Simulation summary

r2SCAN on HSE06 geometries run on wurtzite GaN in P63mc, B on Ga's site next to F on N's site, charge +1, spin 1/2, about C1 symmetry, nucleus: Ga with 3 N at 1.95 to 1.96 Å, with the most spin (remark: this charge is never the stable one; the isotropic part lacks core polarization; in a test radical the isotropic part was over 25% off the all-electron value) finished: isotropic ⁶⁹Ga hyperfine coupling a = 2304 MHz, axial ⁶⁹Ga hyperfine coupling b (A∥ = a + 2b) = 83.6 MHz
PBEsol on HSE06 geometries run on GaAs, (Se_As + Hᵢ) complex, charge +1, spin 1/2, about C3v symmetry, nucleus: Ga with 1 H at 1.69 Å and 3 As at 2.42 Å, 3.45 Å from the atom with the most spin (remark: this charge is never the stable one; the isotropic part lacks core polarization) finished: isotropic ⁶⁹Ga hyperfine coupling a = 346 MHz, axial ⁶⁹Ga hyperfine coupling b (A∥ = a + 2b) = 71.2 MHz